First-principles data

Mg3Pd3Ga2 (Cmcm), (001) surface, 19.6 Å film / MACE-MPA-0 (machine-learned potential) / surface formation energy: 0.90 J m-2
SrInSn4 (Immm), (010)-oriented surface, film thickness 10.5 Å / HSE06 (remark: doubtful: it includes the strain energy of another functional's geometry) / surface formation energy: 0.60 J m-2
MgRh3In2 (P-3m1), (10-10)-oriented surface, film thickness 15.5 Å / PBEsol / surface formation energy: 2.01 J m-2
Y5Ag (P4/mmm), (110)-oriented surface, film thickness 10.0 Å / PBEsol / surface formation energy: 1.01 J m-2